First-principles data

La2YFe9 [R-3m], neutral La vacancy, 36-atom cell by DFT (PBEsol) -> density of states within about 0.4 eV of the Fermi level 1.120 states/eV per atom, spin polarisation near the Fermi level -32.27 %, net spin moment of the cell 54.83 μB, largest spin moment on one atom 2.327 μB
V4Fe3CoPt2Ni6 [C2, monoclinic] by DFT (PBEsol) -> density of states within about 0.4 eV of the Fermi level 0.939 states/eV per atom, spin polarisation near the Fermi level -14.19 %, largest spin moment on one atom 2.669 μB, energy of mixing from V2Fe2PtNi3 and V2Co2PtNi3 in the I4mm structure -7.959 meV/atom
Ni2MnFe [C2, monoclinic] by DFT (PBEsol) (remark: doubtful) -> density of states within about 0.4 eV of the Fermi level 1.344 states/eV per atom, spin polarisation near the Fermi level -7.15 %, largest spin moment on one atom 2.551 μB, energy of mixing from NiFe and NiMn in the P2/m structure 18.15 meV/atom
B7N5P2 [R3m, rhombohedral], silicon on the boron site (SiB) (site 5 of 7), with 14.3% silicon by DFT-LDA -> density of states within about 0.4 eV of the Fermi level 0.117 states/eV per atom
A15 V3Sb, tin on the antimony site (Sn_Sb), 1-in-8 replacement by DFT (PBEsol) -> density of states within about 0.4 eV of the Fermi level 0.943 states/eV per atom
Ta3W5 [Im-3m, cubic], niobium on the tantalum site (NbTa), 1-in-12 replacement by r2SCAN+SOC -> density of states within about 0.4 eV of the Fermi level 0.533 states/eV per atom
CuAl2O4 [I41/amd] by hybrid DFT (HSE06) -> density of states within about 0.4 eV of the Fermi level 0.000 states/eV per atom, largest spin moment on one atom 0.821 μB
W3Mo3Cr2N8 [P3m1], C substituting for N (site 8 of 8), 4.17% C by DFT (PBEsol) -> density of states within about 0.4 eV of the Fermi level 0.475 states/eV per atom
PtTe2 [P-3m1], Sn substituting for Te, 2.78% Sn by DFT-LDA -> density of states within about 0.4 eV of the Fermi level 0.396 states/eV per atom
ordered Ge0.5Si4.5C [Pmm2, orthorhombic] by HISS -> density of states within about 0.4 eV of the Fermi level 0.008 states/eV per atom
Hf3Zr4N7 [C2/m], neutral H interstitial, 42-atom cell by DFT (PBEsol) -> density of states within about 0.4 eV of the Fermi level 0.307 states/eV per atom
tungsten diarsenide [C2/m, monoclinic], germanium on the arsenic site (GeAs) (6-fold site), 1-in-24 replacement by OFR2 -> density of states within about 0.4 eV of the Fermi level 0.399 states/eV per atom
TiTaCo2Al4 [P4mm, tetragonal] by r2SCAN+rVV10 -> density of states within about 0.4 eV of the Fermi level 0.613 states/eV per atom
Hf3Ru2Ir [P4/mmm, tetragonal], neutral missing ruthenium atom (VRu), cell size N_atoms = 24 by HSEsol -> density of states within about 0.4 eV of the Fermi level 0.289 states/eV per atom
BaCu2GaSe4 [I-42m, tetragonal] by DFT (PBEsol) -> density of states within about 0.4 eV of the Fermi level 0.379 states/eV per atom
ZrNi3Ge2 [P63/mmc], neutral Zr vacancy, 36-atom cell by r2SCAN+rVV10 -> density of states within about 0.4 eV of the Fermi level 0.583 states/eV per atom
Ti8PbSi3N4 [R-3m, rhombohedral] by DFT (PBEsol) -> density of states within about 0.4 eV of the Fermi level 0.692 states/eV per atom, shear modulus (Hill average) 44.32 GPa, Young's modulus (Hill average) 122.5 GPa, elastic constant C11 252.3 GPa, elastic constant C12 133.9 GPa, elastic constant C13 116.8 GPa
LaRuFeP2 [I-4m2, tetragonal], hafnium on the lanthanum site (HfLa), 1-in-5 replacement by vdW-DF3-opt2 -> density of states within about 0.4 eV of the Fermi level 0.547 states/eV per atom
famatinite Cu3SbS4 [I-42m], Ta substituting for Sb, 1 in 4 by DFT (r2SCAN) -> density of states within about 0.4 eV of the Fermi level 0.235 states/eV per atom
MgScRhZn [F-43m, cubic], platinum on the rhodium site (PtRh), 1-in-8 replacement by vdW-DF-cx -> density of states within about 0.4 eV of the Fermi level 0.604 states/eV per atom
ZrTiTa2Si8 [Pmm2], Nb substituting for Ta (site 2 of 2), 1 in 8 by r2SCAN+SOC -> density of states within about 0.4 eV of the Fermi level 0.374 states/eV per atom
trinickel silicide [P63/mmc, hexagonal], platinum on the nickel site (PtNi), 1-in-18 replacement by rev-vdW-DF2 -> density of states within about 0.4 eV of the Fermi level 0.768 states/eV per atom
HfSnS2Te2 [P3m1, trigonal], neutral missing tellurium atom (VTe) (site 2 of 4), cell size N_atoms = 36 by DFT-LDA -> density of states within about 0.4 eV of the Fermi level 0.395 states/eV per atom
TaMo3Se8 [Pm, monoclinic], arsenic on the selenium site (AsSe) (site 7 of 8), with 6.25% arsenic by HSE06+D3(BJ) (remark: doubtful: the average over energy may be far from the value at the Fermi level itself, and can even change the other way) -> density of states within about 0.4 eV of the Fermi level 0.225 states/eV per atom
La8Bi3Te4Se [R-3m, rhombohedral], iodine on the tellurium site (ITe) (site 2 of 2), 1-in-8 replacement by DFT (r2SCAN) -> density of states within about 0.4 eV of the Fermi level 0.569 states/eV per atom
Al4Zr2C5 [C2/m, monoclinic], lithium on the aluminum site (LiAl) (site 2 of 2), 1-in-12 replacement by DFT (PBEsol) (remark: doubtful: it relaxed to a cell whose proportions differ from the given one's by over 8%) -> density of states within about 0.4 eV of the Fermi level 0.265 states/eV per atom
V4CuAgGa2 [Pm, monoclinic] by DFT (PBEsol) -> density of states within about 0.4 eV of the Fermi level 0.721 states/eV per atom, shear modulus (Hill average) 59.36 GPa, Young's modulus (Hill average) 158.1 GPa, highest zone-centre vibration of the computed cell 322.9 cm⁻¹, energy of mixing from V2CuGa and V2AgGa in the P21/m structure 11.04 meV/atom, Poisson's ratio (Hill average) 0.331
GdAgCu4 [F-43m, cubic], gold on the copper site (AuCu), 1-in-16 replacement by optB88-vdW+U -> density of states within about 0.4 eV of the Fermi level 0.449 states/eV per atom, spin polarisation near the Fermi level -4.24 %, net spin moment of the cell 29.18 μB, largest spin moment on one atom 6.918 μB
Ba2Zn4Ga3Ge [C222, orthorhombic] by DFT (r2SCAN) -> density of states within about 0.4 eV of the Fermi level 0.421 states/eV per atom
Pt7Ge [Fm-3m, cubic], neutral missing germanium atom (VGe), cell size N_atoms = 32 by hybrid DFT (HSE06) -> density of states within about 0.4 eV of the Fermi level 0.799 states/eV per atom
PbTe3 [P4/nmm], P substituting for Te (next to 6 Te), 1 in 24 by DFT (r2SCAN) (remark: doubtful: the k-mesh, or the interpolation on it, may be too coarse) -> density of states within about 0.4 eV of the Fermi level 0.390 states/eV per atom
HfZrCS [R3m, rhombohedral] by hybrid DFT (HSE06) -> density of states within about 0.4 eV of the Fermi level 0.137 states/eV per atom